DFT results

r2SCAN predicts that the (10-10) face of Sc<sub>3</sub>NiGa<sub>3</sub>Ge<sub>2</sub> in P-62m, no. 189 (5.7-Å-thick slab) has a γ<sub>surf</sub> of 1.1 J m⁻².
vdW-DF-C09 predicts that the (10-10) face of LaScPt<sub>2</sub>Ge<sub>2</sub> in P-3m1, no. 164 (3.8-Å-thick slab) (remark: doubtful: it includes the strain energy of another functional's geometry) has a γ<sub>surf</sub> of 1.9 J m⁻².
HSE06 gives the (100) face of HfSnSe<sub>2</sub>Te<sub>2</sub> in C2/m, no. 12 (12.4-Å-thick slab) (remark: doubtful: it includes the strain energy of another functional's geometry) a γ<sub>surf</sub> of -0.1 J m⁻².
r2SCAN gives the (10-11) face of Rh<sub>4</sub>Cu in R-3m, no. 166 (6.9-Å-thick slab) a γ<sub>surf</sub> of 2.5 J m⁻².
LDA predicts that the (11-20) face of Ca<sub>2</sub>Zn<sub>2</sub>SiGe in P-6m2, no. 187 (8.4-Å-thick slab) (remark: doubtful: it includes the strain energy of another functional's geometry) has a γ<sub>surf</sub> of 1.2 J m⁻².
r2SCAN+SOC predicts that the (110) face of WIr in P4/mmm, no. 123 (5.8-Å-thick slab) has a γ<sub>surf</sub> of 3.7 J m⁻².
PET-OMat-S (machine-learned potential) predicts that the (110) face of Zr<sub>2</sub>TaFe in P4mm, no. 99 (8.8-Å-thick slab) has a γ<sub>surf</sub> of 1.6 J m⁻².
PET-OMat-S (machine-learned potential) gives the (110) face of Hf<sub>5</sub>Ru<sub>4</sub>Co in P4/mmm, no. 123 (9.1-Å-thick slab) a γ<sub>surf</sub> of 2.0 J m⁻².
MS-PBEl gives the (010) face of HT-TiPtGe (5.8-Å-thick slab) (remark: doubtful: it includes the strain energy of another functional's geometry) a γ<sub>surf</sub> of 2.1 J m⁻².
r2SCAN predicts that the (110) face of TiNb<sub>2</sub>CN<sub>2</sub> in I4/mmm, no. 139 (8.7-Å-thick slab) has a γ<sub>surf</sub> of 1.6 J m⁻².
r2SCAN+SOC predicts that the (110) face of MnP-type PdGe (9.1-Å-thick slab) (remark: doubtful: it includes the strain energy of another functional's geometry) has a γ<sub>surf</sub> of 1.3 J m⁻².
GAM predicts that the (11-20) face of LaIrZn in P-6m2, no. 187 (6.5-Å-thick slab) has a γ<sub>surf</sub> of 0.9 J m⁻².